DFT results

aluminum nitride, rhenium atom occupying an aluminum lattice site, charge +2, spin 1, about C3v symmetry, nucleus: N with 4 Al at 1.89 to 1.99 Å, 2.84 Å from the atom with the most spin | PBEsol on HSE06 geometries | isotropic ¹⁴N hyperfine coupling a: -0.24 MHz | axial ¹⁴N hyperfine coupling b (A∥ = a + 2b): 0.06 MHz | quadrupole coupling eQVzz/h of ¹⁴N: 0.81 MHz | net spin on the atom (in its Voronoi cell): -0.002 electrons
beta-silicon nitride (P63/m, #176), lead atom occupying a silicon lattice site, charge -1, spin 1/2, about Cs symmetry, nucleus: N with 2 Si at 1.66 Å and 1 Pb at 2.12 Å, 2.12 Å from the atom with the most spin | r2SCAN on HSE06 geometries (remark: this charge is never the stable one; in a test radical the isotropic part was over 25% off the all-electron value) | isotropic ¹⁴N hyperfine coupling a: 55.3 MHz | axial ¹⁴N hyperfine coupling b (A∥ = a + 2b): 5.70 MHz
gallium nitride, magnesium atom occupying a gallium lattice site complexed with a cadmium atom occupying a gallium lattice site, charge 0, spin 1, about Cs symmetry, nucleus: N with 2 Ga at 1.92 Å, 1 Mg at 2.06 Å and 1 Cd at 2.21 Å, with the most spin | DD-PBE0 on HSE06 geometries | isotropic ¹⁴N hyperfine coupling a: 8.08 MHz | axial ¹⁴N hyperfine coupling b (A∥ = a + 2b): 13.0 MHz | quadrupole coupling eQVzz/h of ¹⁴N: 4.28 MHz | net spin on the atom (in its Voronoi cell): 0.614 electrons
h-BN (P63/mmc), B on N's site next to B on N's site, at the measured lattice, charge +1, spin 1/2, about Cs symmetry, nucleus: N with 3 B at 1.45 Å, 3.56 Å from the atom with the most spin, mean of 2 alike | HSE06 | isotropic ¹⁴N hyperfine coupling a: 2.71 MHz | axial ¹⁴N hyperfine coupling b (A∥ = a + 2b): 1.65 MHz | quadrupole coupling eQVzz/h of ¹⁴N: 0.10 MHz | field-gradient asymmetry η: 0.05 | net spin on the atom (in its Voronoi cell): 0.030 electrons | net s spin on the atom (in its PAW sphere): 0.001 electrons
Si2N2O (Cmc21), vanadium (V, which isn't a vacancy) on Si's site, charge -1, spin 1, about C1 symmetry, nucleus: N with 2 Si at 1.67 Å and 1 V at 1.95 Å, 1.95 Å from the atom with the most spin | HSE06 | isotropic ¹⁴N hyperfine coupling a: -4.39 MHz | axial ¹⁴N hyperfine coupling b (A∥ = a + 2b): 0.21 MHz | net spin on the atom (in its Voronoi cell): 0.029 electrons | net s spin on the atom (in its PAW sphere): -0.003 electrons | net p spin on the atom (in its PAW sphere): -0.003 electrons
ferroelectric orthorhombic hafnium oxide, silicon atom occupying a hafnium lattice site complexed with a nitrogen atom occupying an oxygen lattice site, charge 0, spin 1/2, on the O site with 3 Hf at a mean 2.10 Å, about C1 symmetry, nucleus: N with 1 Si at 1.83 Å and 2 Hf at 2.24 to 2.29 Å, part of the defect and with the most spin | DD-PBE0 on HSE06 geometries (remark: this charge is never the stable one; the electron may be partly the host's own) | isotropic ¹⁴N hyperfine coupling a: 24.8 MHz | axial ¹⁴N hyperfine coupling b (A∥ = a + 2b): 38.5 MHz | quadrupole coupling eQVzz/h of ¹⁴N: 4.88 MHz | net spin on the atom (in its Voronoi cell): 0.841 electrons
zinc oxide, nitrogen atom occupying an oxygen lattice site complexed with a copper atom occupying a zinc lattice site, charge -1, spin 1/2, about C3v symmetry, nucleus: N with 1 Cu at 1.87 Å and 3 Zn at 1.92 Å, part of the defect, 1.87 Å from the atom with the most spin | HSE06 | isotropic ¹⁴N hyperfine coupling a: 20.0 MHz | axial ¹⁴N hyperfine coupling b (A∥ = a + 2b): 8.87 MHz | quadrupole coupling eQVzz/h of ¹⁴N: 1.20 MHz | field-gradient asymmetry η: 0.00 | net spin on the atom (in its Voronoi cell): 0.183 electrons | net s spin on the atom (in its PAW sphere): 0.009 electrons
bixbyite In2O3 (Ia-3), N on O's site next to a vacancy of In, charge 0, spin 1, on the In site with 6 O at a mean 2.19 Å, about C1 symmetry, nucleus: N with 1 O at 1.24 Å and 2 In at 2.50 to 2.54 Å, part of the defect and with the most spin | HSE06 | isotropic ¹⁴N hyperfine coupling a: 22.0 MHz | axial ¹⁴N hyperfine coupling b (A∥ = a + 2b): -16.6 MHz | quadrupole coupling eQVzz/h of ¹⁴N: 1.72 MHz | field-gradient asymmetry η: 0.84 | net spin on the atom (in its Voronoi cell): 1.207 electrons | net s spin on the atom (in its PAW sphere): 0.030 electrons
3C-silicon carbide, nitrogen atom occupying a carbon lattice site complexed with a boron atom occupying a carbon lattice site, 3C polytype, charge +1, spin 1/2, about Cs symmetry, nucleus: N with 4 Si at 1.88 to 1.92 Å, part of the defect, 3.11 Å from the atom with the most spin | r2SCAN on HSE06 geometries (remark: in a test radical the isotropic part was over 25% off the all-electron value) | isotropic ¹⁴N hyperfine coupling a: -0.50 MHz | axial ¹⁴N hyperfine coupling b (A∥ = a + 2b): 0.04 MHz
rutile tin dioxide, nitrogen atom occupying an oxygen lattice site complexed with an aluminum atom occupying a tin lattice site, charge -1, spin 1/2, about C2v symmetry, nucleus: N with 1 Al at 2.03 Å and 2 Sn at 2.11 Å, part of the defect and with the most spin | HSE06 | isotropic ¹⁴N hyperfine coupling a: 28.4 MHz | axial ¹⁴N hyperfine coupling b (A∥ = a + 2b): 41.1 MHz | quadrupole coupling eQVzz/h of ¹⁴N: 4.33 MHz | field-gradient asymmetry η: 0.26 | net spin on the atom (in its Voronoi cell): 0.937 electrons | net s spin on the atom (in its PAW sphere): 0.022 electrons